Computed values

crystal & system & functional & remark & result \\
\hline
Ge(110) with a monolayer of H (one on each outermost Ge atom) & etch step (*Ge)(*GeH)2GeH + I(g) → (*Ge)(*GeH)2Ge• + HI(g) (I• taking H), 1.36 nm² cell & r²SCAN+rVV10 & its k-points omit Γ, so the gap may be too wide & slab HOMO energy vs. vacuum before the reaction step -4.97 eV; position of the slab's lowest empty level prior to reaction, with the vacuum level set to zero -2.84 eV; slab HOMO energy vs. vacuum after reaction, with any gas-phase product removed -4.88 eV; bottom of the slab's unoccupied states relative to vacuum at the end of the step, with any evolved gas removed -4.07 eV \\
(101)-oriented alpha-cristobalite SiO$_{2}$ with a silanol number of 4.9 OH/nm2 (all single silanols) & reaction O-Sn(iPr)(NMe2)2* + NH3 → O-Sn(iPr)(NH2)(NMe2)* + HNMe2 (co-reactant's ligand exchange; following O-H* + Sn(iPr)(NMe2)3 → O-Sn(iPr)(NMe2)2* + HNMe2; the grafted Sn is bonded to one O of the surface), 1.63 nm² cell & r²SCAN+rVV10 & - & slab HOMO energy vs. vacuum before reaction -5.44 eV; slab ε$_{LUMO}$ referenced to the vacuum level (before reaction) -1.37 eV; slab HOMO energy vs. vacuum after reaction (any gas-phase product removed) -4.95 eV; position of the reacted slab's lowest empty electronic state relative to E$_{vac}$ after release of any product gas -1.27 eV \\
Si$_{0.5}$Ge$_{0.5}$(100)(2×1) with two F per dimer (one on each atom) & etch step (*Ge)(*Si)(*SiF)GeF + H(g) → (*Ge)(*SiF)GeHF + *Si• (H• breaking the Ge-Si back bond, from the Ge side), at a site with one Ge that starts bonded to F at 1.75, Si at 2.40, Si at 2.47 and Ge at 2.44 Å, whose 2.40 Å bond breaks, 1.22 nm² cell & r²SCAN+rVV10 & its k-points omit Γ, so the gap may be too wide; one random arrangement of the alloy & slab HOMO energy vs. vacuum before the reaction step -7.05 eV; position of the slab's lowest empty level prior to reaction, with the vacuum level set to zero -5.64 eV \\
(0001) surface of β-Si$_{3}$N$_{4}$ terminated by F (6.0 nm⁻²) and NH (6.0 nm⁻²) & etch step (*N)2(*NH)SiF + HF(g) → (*N)(*NH)SiF2 + *NH (HF breaking the Si-N back bond (to *N)), 1.50 nm² cell & r²SCAN+rVV10 & one edge is a state of the slab's back & slab HOMO energy vs. vacuum before the reaction step -6.26 eV; position of the slab's lowest empty level prior to reaction, with the vacuum level set to zero -1.67 eV \\